Calculated properties

Formula	Symmetry	Case	Method	Remark	Surface energy γ [J/m^2]
In3AsSb2(100) surface	C2/m, no. 12	9.1 Å slab	GGA-PBEsol	-	0.37
AuCs2H5(100) surface	I4mm, no. 107	12.4 Å slab	GGA-PBEsol	-	0.15
PdRb2Se2(100) surface	Immm, no. 71	5.7 Å slab	MACE-MPA-0 (machine-learned potential)	-	0.51
Sn2HfMg(10-10) surface	R-3m, no. 166	8.6 Å slab	GGA-PBEsol	-	0.97
NiRu(11-20) surface	P3m1, no. 156	3.9 Å slab	r²SCAN	-	2.71
AgCuF6	R-3	(11-20) surface, 7.9 Å film	GGA-PBEsol	-	0.45
Ni2IrSb6(10-11) surface	P-31m, no. 162	11.3 Å slab	SevenNet-l3i5 (machine-learned potential)	-	0.74
NbZrO4(001) surface	C2/m, no. 12	12.8 Å slab	r²SCAN	doubtful: a missing or small moment may come from starting with too little spin, or none	0.86